First-principles data

With r2SCAN meta-GGA, we obtain for the (11-20) surface of HfV3C4 (R-3m) (6.0 Å film) a work function of 3.89 eV.

With DFT (PBEsol), we obtain for the (010) surface of Ti2TaNbO8 (Immm) (9.9 Å film) (remark: doubtful) a work function of 4.55 eV.

With r²SCAN+SOC, we obtain for the AuCuInY(110) surface (F-43m) (7.1 Å film) a work function of 3.82 eV.

With rev-vdW-DF2, we obtain for the AgBa4Ge(001) surface (C2/c) (9.2 Å film) a work function of 2.53 eV.

With r2SCAN meta-GGA, we obtain for the NiRh3(100) surface (I4/mmm) (3.7 Å film) (remark: doubtful) a work function of 4.70 eV.

With r2SCAN meta-GGA, we obtain for the TiVZn4(101) surface (P4/mmm) (10.6 Å film) a work function of 4.40 eV.

Calculations on the Nb10Ta(001) surface (C2/m) (14.1 Å film) with r²SCAN+SOC yield a work function of 3.62 eV.

With vdW-DF, we obtain for the CaGaGeRh2(100) surface (P4/nmm) (4.1 Å film) a work function of 3.18 eV.